First-principles data

Within r2SCAN+rVV10, Ca2InSbP (space group P21/m, #11) is found to have an avg. Bader charge (Ca) of 1.41 e, an avg. Bader charge (In) of 0.04 e, an avg. Bader charge (Sb) of -1.03 e and an avg. Bader charge (P) of -1.82 e.